Sn2Zr3Pb5O15 in No. 160
functional: MACE-MPA-0 (machine-learned potential)
c44: 19.85 GPa
νH: 0.345
polycrystalline longitudinal sound velocity: 4.545 km s⁻¹
transverse acoustic velocity vT in polycrystalline form: 2.208 km s⁻¹
θD from elastic constants: 299.8 K